| Crystal | System | Method | Remark | Shortest H–Ru bond length between adsorbate and surface [Å] |
|---|---|---|---|---|
| H adatom on mixed-terminated (Ru/Si) CsCl-type RuSi(110) in the presence of 12.3 adsorbed F per nm² | 0.97 nm² of surface per periodic cell | rev-vdW-DF2 | the surface itself rearranges; the layer rearranges into a lower form than its reference; an adsorbed state may be short-lived; the layer has a lower arrangement that the search missed; may include a further rebuilding of the surface | 1.82 |